Simulation summary

We ran HSE06 on aluminum at the hafnium position in ordered Hf₀.₅Zr₀.₅O₂ (Pc, No. 7) (total spin moment of 1 μB in the 0 charge state and 0 μB in the -1 charge state) (remark: the same atoms are lower as another defect; the host also self-traps holes; such energies were too low in their lab check) and found that its Franck-Condon photoionization energy for hole release from charge 0 is 2.55 eV.